First-principles data

HSE06 gives ZnCdHg3S2Te3 [Pm] (remark: doubtful: it includes the strain energy of another functional's geometry) a mixing energy relative to Cd2Hg3S2Te3 and Zn2Hg3S2Te3 in the R3m structure of -0.603 meV atom⁻¹. SG4 predicts that ZnCd3Hg6S4Te6 [Pm] has a mixing energy relative to Cd2Hg3S2Te3 and Zn2Hg3S2Te3 in the R3m structure of -8.183 meV atom⁻¹.